Computed values

Crystal  Space group  System  Functional  Remark  Result  lab value
Ga3PdMg2  P63/mmc  Al_Ga center, on 1 of 18 sublattice sites  DFT (r2SCAN)  -  a 5.235 Å; c 8.487 Å; avg. dopant–NN distance (6 neighbors) 2.588 Å; volumetric strain based on volume per atom 0.048 %  -
Zr2MoB6  P6/mmm  (10-10) surface, 4.6 Å film  hybrid DFT (HSE06)  doubtful  work function Φ 4.10 eV  -
TiMg2O4  P4122  As_Mg center (6-fold site), on 1 of 8 sublattice sites  r2SCAN+D3(BJ)  -  substitution energy E_sub 6.61 eV  -
CuPdHf  I4mm  -  AM05  doubtful: it includes the strain energy of another functional's geometry  E_form -0.52 eV per atom  -
Cu2ScCaGe2  P-3m1  V_Sc^{0} center, vs. pure elements, 24 atoms/cell  WC  doubtful: it includes the strain energy of another functional's geometry  formation energy E_f 3.27 eV  -
Sc4AsTe3  I4/mmm  Br substituting for Te (site 1 of 2), 1 in 12  r2SCAN+SOC  doubtful: it includes the strain energy of another functional's geometry  substitution energy E_sub 0.40 eV  -
CdSiP2 chalcopyrite  -  Ge_Si center, on 1 of 8 sublattice sites  DFT (LDA)  -  theoretical widest band gap in the vicinity of the Fermi level 1.261 eV; theoretical E_gap (HOMO-LUMO) 1.261 eV  undoped CdSiP2 (I-42d): band gap = 2.2 eV
Cu3AsS4  P-43m  Mo_As center, on 1 of 4 sublattice sites  optPBE-vdW  -  near-Fermi-level density of states (DOS, window half-width ≈ 0.4 eV) 0.410 states/eV per atom  -